Simulation summary

Q: What does DFT-HSE06 give for zinc carbide (Zn3C) [R-3m]?
A: The N(E) within ~0.2 eV of EF is 0.277 states/eV per atom and the average Fermi velocity is 9.174 10⁵ m/s.

Task: estimate the vdW-DF-cx result for the Mg-Pd compound MgPd5 [Cmmm].
Answer: N(E) within ~0.2 eV of EF 1.022 states/eV per atom

Q: What does DFT-PBEsol give for GeSi4C [Imm2] (on the lattice of SnSi4C)?
A: The N(E) within ~0.2 eV of EF is 0.137 states/eV per atom.

Q: What does WC give for lanthanum yttrium silicide (LaY2Si6) [R-3m]?
A: The N(E) within ~0.2 eV of EF is 0.628 states/eV per atom.

Q: What does LAK give for the Sr-Ti-Pt-Ga compound SrTiPt2Ga [I-4m2]?
A: The N(E) within ~0.2 eV of EF is 0.904 states/eV per atom.

Q: What does DFT-PBEsol give for PtRhB2 [I-4m2] (at 1.5 GPa)?
A: The N(E) within ~0.2 eV of EF is 0.479 states/eV per atom and the average Fermi velocity is 4.799 10⁵ m/s.

Q: What does DFT-HSE06 give for lutetium cobalt iridium germanide (LuCoIrGe2) [I-4m2] ((001)-plane biaxial strain: +0.75%)?
A: The N(E) within ~0.2 eV of EF is 0.223 states/eV per atom, the energy difference ΔE with respect to the unstrained lattice is 1.565 meV atom⁻¹ and the average in-plane stress (tensile positive) is 2.059 GPa.

Task: estimate the LDA (VWN) result for Sc6RhP2 [P-62m].
Answer: N(E) within ~0.2 eV of EF 1.384 states/eV per atom

Q: What does DFT-PBEsol give for Hf3W3Ge2Si [P-62m] (at the lattice parameters of Ti3W3Ge2Si)?
A: The N(E) within ~0.2 eV of EF is 0.820 states/eV per atom.

Q: What does DFT-HSE06 give for the Ta-Pd compound TaPd5 [Cmmm] ((010)-plane biaxial strain: +0.8%)?
A: The N(E) within ~0.2 eV of EF is 0.360 states/eV per atom, the energy difference ΔE with respect to the unstrained lattice is 1.536 meV atom⁻¹ and the average in-plane stress (tensile positive) is 1.973 GPa.

Q: What does WC give for the Mo-Ir compound MoIr [Cmmm]?
A: The N(E) within ~0.2 eV of EF is 0.874 states/eV per atom and the average Fermi velocity is 3.699 10⁵ m/s.

Q: What does LAK give for alpha-Ta2C [P-3m1]?
A: The N(E) within ~0.2 eV of EF is 0.214 states/eV per atom and the average Fermi velocity is 5.501 10⁵ m/s.